Computed values

Fe2PtCo2NiGa2 (P-4m2) by PBEsol → formation enthalpy -0.26 eV per atom
ordered SrMg0.5Cd1.5 (Cm, monoclinic) by PET-OMat-S (machine-learned potential) → formation enthalpy -0.29 eV per atom
NbW5Mo2 (P42/mmc) by MS-B86bl (remark: doubtful: it includes the strain energy of another functional's geometry) → formation enthalpy -0.04 eV per atom
Al5As4Sb (R-3m) by LDA (remark: doubtful: it includes the strain energy of another functional's geometry) → formation enthalpy -0.23 eV per atom
V2MoTe6 (P-1) by r2SCAN (remark: doubtful: it includes the strain energy of another functional's geometry) → formation enthalpy -0.34 eV per atom
Cs2RhF5 (P4/mmm) by HSE06 (remark: doubtful: it includes the strain energy of another functional's geometry) → formation enthalpy -2.44 eV per atom
NbMnPt4Al2 (P4/mmm) by r2SCAN (remark: not the ground state; doubtful: it includes the strain energy of another functional's geometry) → formation enthalpy -0.77 eV per atom
VMoSe3Te (Cm, monoclinic) by OFR2 (remark: doubtful: it includes the strain energy of another functional's geometry) → formation enthalpy -0.60 eV per atom
In2NiAu3Sn3 (P3m1, trigonal) by HSE06 (remark: doubtful: it includes the strain energy of another functional's geometry) → formation enthalpy -0.06 eV per atom
La2PtAuGa4Al8 (I4/mmm, tetragonal) by AM05 (remark: doubtful: it includes the strain energy of another functional's geometry) → formation enthalpy -0.59 eV per atom
ordered Sn0.5Ge0.5Se (P4/mmm, tetragonal) by LDA → formation enthalpy -0.26 eV per atom
Zr2RhCu3Al2 (P3m1, trigonal) by optPBE-vdW (remark: doubtful: it includes the strain energy of another functional's geometry) → formation enthalpy -0.49 eV per atom
ScInPbCl6 (P312, trigonal) by SCAN (remark: doubtful: it includes the strain energy of another functional's geometry) → formation enthalpy -1.75 eV per atom
Lu3Ru2Zn4 (C2/m) by PBEsol → formation enthalpy -0.31 eV per atom
TaZrW2C4 (P2/m) by PET-OMAD-S (machine-learned potential) → formation enthalpy -0.38 eV per atom
RbAlAsH (P63mc, hexagonal) by LDA (remark: doubtful: it includes the strain energy of another functional's geometry) → formation enthalpy -0.51 eV per atom